First-principles data

r²SCAN run on DyRhH2 in P4/mmm, tetragonal finished: volume = 11 Å³/atom
r²SCAN run on Y2NiIn8 in P4/mmm, tetragonal finished: volume = 23 Å³/atom
PBEsol+DMFT at 600 K with U = 4 eV, paramagnetic run on FeWN2 in P63/mmc, u: 4.0, double counting: following, bands: pbesol, kelvin: 600 finished: paramagnet's gap by DMFT = 0.0 eV, paramagnet's largest lasting local moment along one axis by DMFT = 3.47 μB, largest instantaneous local moment along one axis by DMFT = 3.59 μB
vdW-DF3-opt2 run on InGa2Te3 in C2/m, monoclinic finished: step in the vacuum level across a free layer = 0.00 eV
r²SCAN run on Y15GaGe16O56 in Cm, monoclinic (remark: without LO-TO splitting) finished: top optical phonon = 799 cm-1
r²SCAN run on Er2PdSi3 in P6/mmm, (10-11) surface finished: work function = 3.3 eV
r²SCAN run on Tb2Ni12Ge7 in P-6 finished: energy of formation = -0.5 eV/atom
r²SCAN run on YIr4B4 in P42/n finished: elongation of the equilibrium shape = 1.18, flatness of the equilibrium shape = 1, share of the equilibrium shape on its main form of face = 27 %, mean surface energy of the equilibrium shape = 1.98 J/m², formation energy of a 5 nm particle = -0.426 eV per atom, sphericity of the equilibrium shape = 0.95